compound; space group; theory; photovoltaic efficiency limit for an absorber thickness of 30 nm [%]; calculated absorption onset offset E_onset − E_g [eV]; birefringence at a wavelength of 589 nm; refractive index at a wavelength of 589 nm
triclinic CsSb2S4; No. 2; an independent-particle absorption spectrum (r²SCAN+rVV10, shifted to HSE06's gap); 4.8; 0.51; 0.532; 3.03